Computed values

Task: estimate the PBE0-D3(BJ) result for the gas-phase reaction Mo(acac)3 → Mo(acac)2(CH3) + CH3C(O)CHCO (acac: acetylacetonate) (remark: a bond opens before this saddle, over an unknown barrier).
Answer: imaginary frequency of the transition state (magnitude) 128 cm^-1, r‡(C–C), breaking bond 2.33 Å, breaking Mo-O bond distance at the TS 2.062 Å and Mo···C distance in the TS geometry (bond making) 2.241 Å

Q: What does r²SCAN + defect scattering theory give for off-center N_Rh in RhSi (Pnma) (remark: not checked against measurements; only the initial slope, as a whole at.% may add far less; may depend on the cell's size)?
A: The direction-averaged residual resistivity per atomic percent in the dilute limit is 219 μΩ cm per at.%, the dilute-limit defect resistivity per at.% for current along a is 471 μΩ cm per at.%, the specific residual resistivity along the b axis (dilute limit) is 46.1 μΩ cm per at.% and the c-axis residual resistivity per atomic percent in the dilute limit is 141 μΩ cm per at.%.